First-principles data

HSE06 ΔSCF gives a Si atom (bonded to 1 H at 1.46 Å and 3 O at 1.60 to 1.63 Å; 4.8 Å into the amorphous SiO2 from the interface) in a stack of SiO2-on-silicon system with (111) substrate orientation (remark: atoms' shifts narrowly missed their lab check; one small model of the interface; the frozen core made Si's shifts 12% too large in test molecules; includes this model's interface dipole) a Si 2p XPS peak shift towards higher binding energy from the average position inside the elemental silicon of 3.16 eV.